First-principles data

hexagonal Co [P63/mmc], brittle cleavage along a (0001) sheet of Te solutes occupying Co lattice sites, 4.78 Te per nm² or 1 per 4 primitive cells of the plane, neutral cell, cut between atomic planes 1.98 Å apart
functional: PBEsol
traction at a rigid opening displacement of 0.25 Å: 22.8 GPa
traction at a rigid opening displacement of 0.45 Å: 27.3 GPa
traction at a rigid opening displacement of 0.49 Å: 27.4 GPa
traction at a rigid opening displacement of 0.65 Å: 26.3 GPa
traction at a rigid opening displacement of 0.9 Å: 21.9 GPa
traction at a rigid opening displacement of 1.4 Å: 12.7 GPa

Si [Fd-3m], cleavage through a sheet of In on Si sites in the (111) plane, 1.95 In per nm² or 1 per 4 primitive cells of the plane, neutral cell, cut between atomic planes 2.36 Å apart
functional: r2SCAN
traction at a rigid opening displacement of 0.25 Å: 15.9 GPa
traction at a rigid opening displacement of 0.45 Å: 20.1 GPa
traction at a rigid opening displacement of 0.6 Å: 20.8 GPa
traction at a rigid opening displacement of 0.65 Å: 20.7 GPa
traction at a rigid opening displacement of 0.9 Å: 19.2 GPa
traction at a rigid opening displacement of 1.4 Å: 12.9 GPa